Calculated properties

amorphous In-Ga-Zn oxide (In:Ga:Zn = 2:3:1), In atom (neighbours O at 2.11, 2.13, 2.14, 2.18 and 2.23 Å; nearest metal Ga at 2.95 Å; 4.95 Å from the defect) at an O vacancy with one H 2.3 Å away (charge 0; as H on metal; the missing O was bonded to 2 Ga and 1 Zn; the metals nearest to the vacant site are Ga at 1.6 Å, Zn at 2.6 Å, Ga at 2.9 Å, Zn at 3.4 Å and Ga at 3.4 Å) by r2SCAN (remark: not checked against measurements; a learned potential made the glass; this method's Ga and In couplings were 30 to 70% too small in two measured radicals; the isotropic part lacks core polarization; this form is never the stable one in HSE06) => a$_{iso}$(¹¹⁵In) 296 MHz, smallest-magnitude principal value of the ¹¹⁵In hyperfine tensor 291 MHz, ¹¹⁵In hyperfine coupling tensor principal component (intermediate in magnitude) 292 MHz, principal hyperfine parameter A$_{ii}$ of ¹¹⁵In (largest in magnitude) 306 MHz